DFT results

| formula | symmetry | case | functional | remark | longitudinal sound speed in the polycrystalline material [km/s] | transverse acoustic velocity vT in polycrystalline form [km/s] | Debye temperature ΘD from the average sound velocity [K] | lab value |
|---|---|---|---|---|---|---|---|---|
| CoRh6Au | #123 | - | DFT-PBEsol | not the ground state | 5.652 | 3.035 | 422.4 | - |
| LiAg3 | #221 | on the lattice of PtAg3 | MACE-MPA-0 (machine-learned potential) | - | 3.466 | 1.728 | 223.5 | - |
| Li2PdAl | F-43m | - | PET-OMat-S (machine-learned potential) | - | 4.931 | 2.589 | 356.3 | - |
| Ir7Zn | Fm-3m | - | DFT-r2SCAN | - | 5.322 | 2.995 | 410.5 | - |
| TiN | P-6m2 | - | DFT-r2SCAN | - | 9.690 | 5.724 | 881.5 | TiN (B1, Fm-3m): Debye temperature = 636 K (calorimetric, computed per mole of metal atoms only, low-temperature specific heat); TiN (Fm-3m): longitudinal speed of sound = 9.4 km/s (Brillouin scattering), transverse speed of sound = 5.72 km/s (Brillouin scattering) |
| PtNi | #198 | - | DFT-r2SCAN | doubtful: the cell is unstable against strain in DFT | 3.771 | 0.979 | 139.6 | - |
| TaCoNiTi | #216 | - | PET-OMat-S (machine-learned potential) | - | 4.370 | 1.248 | 176.0 | - |
| CrGaF6 | #148 | - | DFT-PBEsol | - | 4.828 | 3.230 | 463.2 | - |